Calculated properties

the reaction Rh(EtCp)(cod)* + O* → Rh(cyclo[C(CHCH3)CHCHCHCH])(cod)* + OH* on Rh(111) (cod: 1,5-cyclooctadiene) was studied in harmonic transition-state theory on RPBE//rev-vdW-DF2 (remark: an adsorbate's ring lies on the surface, and has nearly left its metal; the barrier may be too low, as DFT didn't follow the whole path), where its log10 of the backward rate constant in s⁻¹ (300 °C, per site at unit coverages) equals 2.1.
Within harmonic transition-state theory on optB88-vdW//rev-vdW-DF2, the reaction cyclo[CCH2CHCHCHCHCH2CH]* → cyclo[CCCH2CHCHCHCHCH2]* + H* on Al/Cu-terminated θ-CuAl2(101) (remark: the same calculation in rev-vdW-DF2 missed its lab check on barriers) is found to have a log10 of the backward rate constant in s⁻¹ (300 °C, per site at unit coverages) of 5.2.
the conversion of surface-bound HCHO to surface-bound HCO and one H adatom on Ir(111) with acac preadsorbed at an areal density of 3.1 nm⁻² (1.61 nm² cell, acac: acetylacetonate) was studied in harmonic transition-state theory on rev-vdW-DF2 (remark: this method missed its lab check on clean surfaces' barriers; the layer rearranges into a lower form than its reference; the layer has a lower arrangement that the search missed; the layer rearranges into a higher form than its reference, and a lower one may exist; the search may have missed a lower arrangement of the layer; the saddle is mainly another motion than the bond's breaking), where its log10 of the backward rate constant in s⁻¹ (300 °C, per site at unit coverages) equals 8.2.
Within harmonic transition-state theory on optB88-vdW//rev-vdW-DF2, the reaction [CH3][N]1[SiH2]2[N]([CH3])[C]12[CH3]* → [CH3][N]1[SiH]2[N]([CH3])[C]12[CH3]* + H* on Ni/Si-terminated NiSi(010) (axes b < a < c) (remark: the same calculation in rev-vdW-DF2 missed its lab check on barriers; a pose with a barely broken bond is lower) is found to have a log10 of the backward rate constant in s⁻¹ (300 °C, per site at unit coverages) of 7.9.